{"compound": "CaZn2CoTe4", "space_group": "Pmn21", "method": "r²SCAN", "maximum magnetic moment on an individual atom [μB]": 2.29, "magnetization [T]": 0.00, "energy of the lowest non-ferromagnetic order relative to the ferromagnetic state [meV per magnetic atom]": -169}
{"compound": "Ni1 S5 Si2", "space_group": "Pnma", "method": "r2SCAN+rVV10", "density [g cm⁻³]": 2.84, "E_hull (compound itself excluded from the hull) [meV atom⁻¹]": 47, "cohesive energy Ec [eV/atom]": 4.39}
{"compound": "Lu1 Mn4 Si2", "space_group": "P42/mnm", "method": "r²SCAN", "K0 [GPa]": 78}
{"compound": "Cr1 La1 S3", "space_group": "Pnma", "method": "r²SCAN", "ΔHf [eV/atom]": -1.80}
{"compound": "Be1 Mg1 O3 Zn1", "space_group": "Cc", "method": "r²SCAN", "density [g cm⁻³]": 4.17, "E_hull (compound itself excluded from the hull) [meV atom⁻¹]": 57, "cohesive energy Ec [eV/atom]": 5.06}
{"compound": "Mn1 O4 Ru8 Ti3 Zr12", "space_group": "R-3m", "method": "r²SCAN", "shear modulus G [GPa]": 85, "E [GPa]": 222}
{"compound": "YAgTa2Te6", "space_group": "P63/mcm", "method": "r2SCAN+rVV10", "remark": "the magnetic order is undecided", "net spin moment [Bohr magnetons per atom]": 0.00}
{"compound": "Co3 Pd2 V1", "space_group": "P-62m", "method": "r²SCAN", "maximum magnetic moment on an individual atom [μB]": 1.94, "magnetization [T]": 0.63, "magnitude of the spin polarisation of the Fermi-level density of states [%]": 29}